r²SCAN+rVV10 gives Pd4Se (P-421c) a magnetic moment per atom of 0.00 μB per atom. r²SCANh gives triclinic LiAg7Cd4Si4S16 (P1, no. 1) a magnetic moment per atom of 0.00 μB per atom. r²SCAN predicts that CaMg4Cu2 (P42/mnm) has a magnetic moment per atom of 0.00 μB per atom. r²SCAN predicts that orthorhombic Ba4MgAg3 (Pmm2, no. 25) has a magnetic moment per atom of 0.00 μB per atom. r²SCAN+rVV10 gives trigonal MoSeS (P-3m1, no. 164) a magnetic moment per atom of 0.00 μB per atom. r²SCAN+rVV10 predicts that cubic AgPt2Se4 (Fd-3m, no. 227) has a magnetic moment per atom of 0.00 μB per atom. r²SCAN predicts that rock-salt HfC (Fm-3m, no. 225) has a magnetic moment per atom of 0.00 μB per atom. r²SCAN+U gives monoclinic Ni7SnB16O32 (C2, no. 5) a magnetic moment per atom of 0.04 μB per atom. r²SCAN predicts that hexagonal Er3Rh2In3 (P-62m, no. 189) (remark: 4f moments left out) has a magnetic moment per atom of 0.00 μB per atom. rev-vdW-DF2 predicts that monoclinic Nb3MoSe8 (Pm, no. 6) has a magnetic moment per atom of 0.00 μB per atom. r²SCAN predicts that tetragonal HfZn2Ge (P4/mmm, no. 123) has a magnetic moment per atom of 0.00 μB per atom. HSEsol predicts that clinopyroxene CaMgSi2O6 has a magnetic moment per atom of 0.00 μB per atom. r²SCAN+rVV10 gives orthorhombic Nb3Sb5O15 (Pnc2, no. 30) a magnetic moment per atom of 0.00 μB per atom. r²SCAN gives rhombohedral ScInO3 (R-3, no. 148) a magnetic moment per atom of 0.00 μB per atom. r²SCAN+rVV10 predicts that monoclinic Zn2Sn2Sb3As (C2, no. 5) has a magnetic moment per atom of 0.00 μB per atom. GGA-PBEsol gives Mg31Ru32SiP32 (Cm) a magnetic moment per atom of 0.00 μB per atom. r²SCAN+rVV10 gives cubic La4Pb3 (I-43d, no. 220) a magnetic moment per atom of 0.00 μB per atom. DFT-LDA gives monoclinic CoSbSe (P2/m, no. 10) a magnetic moment per atom of 0.00 μB per atom. r²SCAN+rVV10 gives orthorhombic CoC2N4H2 (Pnnm, no. 58) (remark: the magnetic order is undecided) a magnetic moment per atom of 0.33 μB per atom. r²SCAN gives cubic Nd3BiO6 (Ia-3, no. 206) (remark: 4f moments left out) a magnetic moment per atom of 0.00 μB per atom. HSE06+D3 gives hexagonal KSnSb (P63mc, no. 186) a magnetic moment per atom of 0.00 μB per atom. r²SCAN+rVV10 gives tetragonal Ga4AsSe3 (I4/mmm, no. 139) a magnetic moment per atom of 0.00 μB per atom. r²SCAN+rVV10 gives HgCdSeS (R3m) a magnetic moment per atom of 0.00 μB per atom. r²SCAN predicts that cubic LiPtGa2 (Fm-3m, no. 225) has a magnetic moment per atom of 0.00 μB per atom.